Simulation summary

[revTPSS] La2HfScGa4 (P4/mmm): density of states within about 0.2 eV of the Fermi energy = 0.665 states/eV per atom
[r2SCAN+rVV10+SOC] Ta7Ni (Im-3m), under biaxial strain of +1.5% in the (110) plane: density of states within about 0.2 eV of the Fermi energy = 1.022 states/eV per atom
[vdW-DF-C09] Ca8Co (Fm-3m), +1.5% uniaxial strain along [110], other dimensions held (remark: doubtful): density of states within about 0.2 eV of the Fermi energy = 0.687 states/eV per atom
[SOGGA] LaPdAs (P-6m2): density of states within about 0.2 eV of the Fermi energy = 0.321 states/eV per atom, Fermi velocity averaged over the Fermi surface = 3.532 10⁵ m/s, G_VRH = 45.56 GPa, Hill-averaged Young's modulus = 119.5 GPa, single-crystal elastic constant C11 = 202.4 GPa, single-crystal elastic constant C12 = 111.8 GPa
[HSE06 hybrid DFT] In4NAs2Sb (R3m): density of states within about 0.2 eV of the Fermi energy = 0.089 states/eV per atom
[DFT (PBEsol)] Mn2B (I4/mcm), under biaxial strain of +3% in the (001) plane: density of states within about 0.2 eV of the Fermi energy = 0.804 states/eV per atom, energy difference ΔE with respect to the unstrained lattice = 28.06 meV atom⁻¹, direction-averaged in-plane stress σip (positive for tension) = 17.43 GPa
[MS2] C15 ZrCo2 (Fd-3m): density of states within about 0.2 eV of the Fermi energy = 1.267 states/eV per atom
[optB86b-vdW] RuPd4PtSi3 (Amm2): density of states within about 0.2 eV of the Fermi energy = 0.400 states/eV per atom
[DFT (PBEsol)] MnCo8 (I4/mmm): density of states within about 0.2 eV of the Fermi energy = 1.071 states/eV per atom, spin polarisation in the vicinity of the Fermi level = -49.71 %, largest single-site spin moment (m_max) = 2.844 μB
[DFT-LDA] Mg4PtRh (Cmmm): density of states within about 0.2 eV of the Fermi energy = 0.334 states/eV per atom
[DFT (PBEsol)] L12 PtNi3 (Pm-3m), +2.4% shear strain between [110] and [001]: density of states within about 0.2 eV of the Fermi energy = 1.632 states/eV per atom, Fermi velocity averaged over the Fermi surface = 2.510 10⁵ m/s, spin polarisation in the vicinity of the Fermi level = -61.12 %, largest single-site spin moment (m_max) = 0.680 μB, energy difference ΔE with respect to the unstrained lattice = 2.972 meV atom⁻¹, shear stress = 3.424 GPa
[HSE06 hybrid DFT] MgNi5 (Cmmm): density of states within about 0.2 eV of the Fermi energy = 0.316 states/eV per atom, spin polarisation in the vicinity of the Fermi level = -42.06 %, largest single-site spin moment (m_max) = 0.804 μB
[r2SCAN meta-GGA] WAs2 (C2/m), under biaxial strain of +2.4% in the (001) plane: density of states within about 0.2 eV of the Fermi energy = 0.442 states/eV per atom, energy difference ΔE with respect to the unstrained lattice = 15.78 meV atom⁻¹, direction-averaged in-plane stress σip (positive for tension) = 5.916 GPa
[TM] hexagonal Pd2Si, uniaxial strain ε = -0.75% along [11-20]: density of states within about 0.2 eV of the Fermi energy = 0.214 states/eV per atom
[r2SCAN meta-GGA] Nb2Cr3N5 (P-6m2): density of states within about 0.2 eV of the Fermi energy = 0.710 states/eV per atom
[SCAN] Co2GaGe (Fm-3m), uniaxial strain ε = +2.25% along [111]: density of states within about 0.2 eV of the Fermi energy = 0.318 states/eV per atom, Fermi velocity averaged over the Fermi surface = 6.203 10⁵ m/s, spin polarisation in the vicinity of the Fermi level = 23.18 %, largest single-site spin moment (m_max) = 0.825 μB, energy difference ΔE with respect to the unstrained lattice = 1.665 meV atom⁻¹, uniaxial stress (tension positive) = 2.187 GPa